Calculations on Zn4NiAu (P4/mmm) with PBEsol+SOC yield a density of states N(E) averaged over approximately E_F ± 0.2 eV of 0.300 states/eV per atom.
Calculations on TaRh7 (Fm-3m) with WC yield a density of states N(E) averaged over approximately E_F ± 0.2 eV of 0.995 states/eV per atom.
Calculations on Pt2Mo-type MoNi2 (Immm) (-3% (001) biaxial strain) with DFT-PBEsol yield a density of states N(E) averaged over approximately E_F ± 0.2 eV of 0.657 states/eV per atom, a ⟨v_F⟩ of 3.898 10⁵ m/s, a ΔE vs. the undeformed cell of 32.06 meV per atom and a half-trace of the in-plane stress tensor (compression negative) of -14.63 GPa.
Calculations on NaIrF6 (R-3) with r2SCAN+rVV10 yield a density of states N(E) averaged over approximately E_F ± 0.2 eV of 0.668 states/eV per atom, a spin polarisation of the electronic states near the Fermi level of -100 % and a highest spin magnetic moment among all atomic sites of 1.047 Bohr magnetons.
With DFT-r2SCAN, we obtain for CaCu5 (F-43m) (at the lattice parameters of LaCu5) a density of states N(E) averaged over approximately E_F ± 0.2 eV of 0.471 states/eV per atom and a free-carrier plasma energy averaged over all directions of 5.190 eV.
With r2SCAN+rVV10, we obtain for Sc3NiCu2 (Cmmm) (-3% biaxial strain in the (001) plane) a density of states N(E) averaged over approximately E_F ± 0.2 eV of 0.639 states/eV per atom and a half-trace of the in-plane stress tensor (compression negative) of -4.808 GPa.
Calculations on Zn2C (P6_3/mmc) (at the lattice parameters of Al2C) with DFT-HSE06 yield a density of states N(E) averaged over approximately E_F ± 0.2 eV of 0.362 states/eV per atom.
Calculations on AsGa3N4 (R3m) with DFT (LDA) yield a density of states N(E) averaged over approximately E_F ± 0.2 eV of 0.476 states/eV per atom.
With SOGGA11, we obtain for In3P2 (P-3m1) (remark: doubtful) a density of states N(E) averaged over approximately E_F ± 0.2 eV of 0.321 states/eV per atom.
With rev-vdW-DF2, we obtain for Zn2NI (P6_3/mmc) (at p = 0.5 GPa) a density of states N(E) averaged over approximately E_F ± 0.2 eV of 0.159 states/eV per atom.
With vdW-DF3-opt2, we obtain for Ti4N2PSe (P-6m2) a density of states N(E) averaged over approximately E_F ± 0.2 eV of 0.384 states/eV per atom.
With DFT (LDA), we obtain for Ir2CoNi (C2/m) a density of states N(E) averaged over approximately E_F ± 0.2 eV of 1.516 states/eV per atom, a ⟨v_F⟩ of 3.043 10⁵ m/s, a spin polarisation of the electronic states near the Fermi level of -11.29 % and a highest spin magnetic moment among all atomic sites of 1.385 Bohr magnetons.